crystal & space group & theory & result \\
\hline
Na2Ba4Tc2O11 & Amm2 & r2SCAN & hole mass parallel to the c-axis 2.9 m_0; hole effective mass along the b axis 4.0 m_0; hole effective mass along a 29 m_0 \\
Ba$_{6}$La$_{2}$Ga$_{4}$O$_{15}$ & Cc, No. 9 & r2SCAN shifted to the HSE06 gap & n(0) 1.93; clamped-ion dielectric permittivity ε(∞) 3.74; n at 589 nm 1.97; birefringence in the long-wavelength limit 0.008; birefringence at 589 nm 0.008; Abbe number (ν$_{d}$) 39 \\